DFT results

Q: What does PET-OMat-S (machine-learned potential) give for Al$_2$NP (R-3m, No. 166)?
A: The average volume per atom is 12.0 Å³/atom.